A neutral oxygen-site vacancy (site 6 of 7) in LiTiP2O7 (space group P21, No. 4) (44-atom cell) was studied in DFT (PBEsol), where its computed width of the largest electronic gap close to EF equals 3.360 eV and its computed E_LUMO − E_HOMO equals 0.080 eV.
Within hybrid DFT (HSE06), the (010) face of RaMg2S3 (space group Immm, No. 71) (13.0 Å film) is found to have an ionization potential (IP) of 5.35 eV.
La2ScPt4Al3 (space group P-4m2) was studied in HSEsol, where its density of states N(E) averaged over approximately EF ± 0.4 eV equals 0.552 states/eV per atom.
The (100) face of LaFeIrSi2 (space group I-4m2, No. 119) (10.2 Å film) was studied in PBEsol+DMFT, where its computed band gap equals 0.00 eV.